DFT results

With r2SCAN meta-GGA, we obtain for an O atom (bonded to 1 In and 3 Zn; 3.96 Å from the defect) at an O vacancy holding two H (charge 0; as two H on metals; the missing O was bonded to 1 Ga and 2 Zn; nearest metals Zn at 1.7 Å, Ga at 2.2 Å, Zn at 2.6 Å, Zn at 3.3 Å and Ga at 3.7 Å) in low-density a-InGaZnO4 model with ρ = 5.53 g·cm⁻³ (remark: such values missed their lab check; a learned potential made the glass; includes a lasting rearrangement of the glass) a ¹⁷O quadrupole coupling C_Q (eQV_zz/h) of 1.89 MHz and a η (EFG) of 0.58.